{"formula": "CaCoNb2N4", "sg": "Cmcm, #63", "xc": "r²SCAN", "plasma energy [eV]": 1.22, "√⟨v_F²⟩ [×10⁵ m/s]": 2.48, "ρ_0 × λ [×10⁻¹⁶ Ω m²]": 89.6, "lowest plasma frequency ω_p [eV]": 0.57, "maximum Drude plasma frequency [eV]": 1.90, "ρ × λ (best axis) [×10⁻¹⁶ Ω m²]": 39.2}
{"formula": "Y3Mg3Cu2Ag", "sg": "P-62m, #189", "xc": "r²SCAN", "plasma energy [eV]": 3.76, "√⟨v_F²⟩ [×10⁵ m/s]": 3.89, "ρ_0 × λ [×10⁻¹⁶ Ω m²]": 15.1, "lowest plasma frequency ω_p [eV]": 3.20, "maximum Drude plasma frequency [eV]": 4.70, "ρ × λ (best axis) [×10⁻¹⁶ Ω m²]": 9.05}
{"formula": "Rh2Sb", "sg": "Pnma", "xc": "r²SCAN", "plasma energy [eV]": 2.45, "√⟨v_F²⟩ [×10⁵ m/s]": 2.49, "ρ_0 × λ [×10⁻¹⁶ Ω m²]": 21.7, "lowest plasma frequency ω_p [eV]": 2.12, "maximum Drude plasma frequency [eV]": 2.74, "ρ × λ (best axis) [×10⁻¹⁶ Ω m²]": 18.0}
{"formula": "LaPd2Ge2", "sg": "P4/nmm", "xc": "r²SCAN", "plasma energy [eV]": 4.55, "√⟨v_F²⟩ [×10⁵ m/s]": 5.38, "ρ_0 × λ [×10⁻¹⁶ Ω m²]": 13.5, "lowest plasma frequency ω_p [eV]": 2.93, "maximum Drude plasma frequency [eV]": 5.17, "ρ × λ (best axis) [×10⁻¹⁶ Ω m²]": 10.6}
{"formula": "Hf5MnFe4", "sg": "P4/mmm, #123", "xc": "r²SCAN", "plasma energy [eV]": 3.25, "√⟨v_F²⟩ [×10⁵ m/s]": 3.35, "ρ_0 × λ [×10⁻¹⁶ Ω m²]": 17.7, "lowest plasma frequency ω_p [eV]": 1.69, "maximum Drude plasma frequency [eV]": 3.80, "ρ × λ (best axis) [×10⁻¹⁶ Ω m²]": 13.1}
{"formula": "Pd3Ag3Au2", "sg": "Pmmm, #47", "xc": "r²SCAN", "plasma energy [eV]": 6.10, "√⟨v_F²⟩ [×10⁵ m/s]": 8.55, "ρ_0 × λ [×10⁻¹⁶ Ω m²]": 12.1, "lowest plasma frequency ω_p [eV]": 5.81, "maximum Drude plasma frequency [eV]": 6.44, "ρ × λ (best axis) [×10⁻¹⁶ Ω m²]": 11.2}
{"formula": "Zr2TiV", "sg": "Fm-3m, #225", "xc": "r²SCAN", "plasma energy [eV]": 4.03, "√⟨v_F²⟩ [×10⁵ m/s]": 4.23, "ρ_0 × λ [×10⁻¹⁶ Ω m²]": 13.4, "current spin polarization [%]": -5}
{"formula": "SrMgIn2Ga", "sg": "I-4m2", "xc": "r²SCAN", "plasma energy [eV]": 4.36, "√⟨v_F²⟩ [×10⁵ m/s]": 8.94, "ρ_0 × λ [×10⁻¹⁶ Ω m²]": 24.1, "lowest plasma frequency ω_p [eV]": 3.01, "maximum Drude plasma frequency [eV]": 4.89, "ρ × λ (best axis) [×10⁻¹⁶ Ω m²]": 19.4}
{"formula": "Ti3Ru4Ga", "sg": "Pmmm, #47", "xc": "r²SCAN", "plasma energy [eV]": 4.00, "√⟨v_F²⟩ [×10⁵ m/s]": 5.26, "ρ_0 × λ [×10⁻¹⁶ Ω m²]": 17.3, "lowest plasma frequency ω_p [eV]": 3.24, "maximum Drude plasma frequency [eV]": 4.89, "ρ × λ (best axis) [×10⁻¹⁶ Ω m²]": 12.5}
{"formula": "Gd2Mn3Cu9P7", "sg": "P-6, #174", "xc": "r²SCAN", "plasma energy [eV]": 1.09, "√⟨v_F²⟩ [×10⁵ m/s]": 2.80, "ρ_0 × λ [×10⁻¹⁶ Ω m²]": 121, "lowest plasma frequency ω_p [eV]": 0.86, "maximum Drude plasma frequency [eV]": 1.45, "ρ × λ (best axis) [×10⁻¹⁶ Ω m²]": 69.7}
{"formula": "Ca3Tl2Pb", "sg": "Cmmm, #65", "xc": "r²SCAN", "plasma energy [eV]": 5.29, "√⟨v_F²⟩ [×10⁵ m/s]": 8.21, "ρ_0 × λ [×10⁻¹⁶ Ω m²]": 15.5, "lowest plasma frequency ω_p [eV]": 4.71, "maximum Drude plasma frequency [eV]": 6.23, "ρ × λ (best axis) [×10⁻¹⁶ Ω m²]": 12.7}
{"formula": "Pr7Pt3", "sg": "P6_3mc, #186", "xc": "r²SCAN", "plasma energy [eV]": 1.77, "√⟨v_F²⟩ [×10⁵ m/s]": 1.93, "ρ_0 × λ [×10⁻¹⁶ Ω m²]": 32.4, "lowest plasma frequency ω_p [eV]": 1.67, "maximum Drude plasma frequency [eV]": 1.96, "ρ × λ (best axis) [×10⁻¹⁶ Ω m²]": 26.0}
{"formula": "La4Y3MgTe8", "sg": "R-3m, #166", "xc": "r²SCAN+rVV10", "plasma energy [eV]": 3.63, "√⟨v_F²⟩ [×10⁵ m/s]": 5.03, "ρ_0 × λ [×10⁻¹⁶ Ω m²]": 20.5, "lowest plasma frequency ω_p [eV]": 3.54, "maximum Drude plasma frequency [eV]": 3.80, "ρ × λ (best axis) [×10⁻¹⁶ Ω m²]": 18.9}
{"formula": "TaNb14Ru", "sg": "P4/mmm, #123", "xc": "r²SCAN", "plasma energy [eV]": 6.88, "√⟨v_F²⟩ [×10⁵ m/s]": 5.16, "ρ_0 × λ [×10⁻¹⁶ Ω m²]": 6.04, "lowest plasma frequency ω_p [eV]": 6.82, "maximum Drude plasma frequency [eV]": 6.90, "ρ × λ (best axis) [×10⁻¹⁶ Ω m²]": 6.00}
{"formula": "Ca2Pt3CuAl4", "sg": "P-4m2, #115", "xc": "r²SCAN", "plasma energy [eV]": 4.78, "√⟨v_F²⟩ [×10⁵ m/s]": 6.08, "ρ_0 × λ [×10⁻¹⁶ Ω m²]": 13.6, "lowest plasma frequency ω_p [eV]": 3.50, "maximum Drude plasma frequency [eV]": 5.30, "ρ × λ (best axis) [×10⁻¹⁶ Ω m²]": 10.8}
{"formula": "Hf3Mn2In", "sg": "P4/mmm, #123", "xc": "r²SCAN", "plasma energy [eV]": 2.85, "√⟨v_F²⟩ [×10⁵ m/s]": 4.07, "ρ_0 × λ [×10⁻¹⁶ Ω m²]": 27.5, "lowest plasma frequency ω_p [eV]": 1.68, "maximum Drude plasma frequency [eV]": 3.28, "ρ × λ (best axis) [×10⁻¹⁶ Ω m²]": 20.5}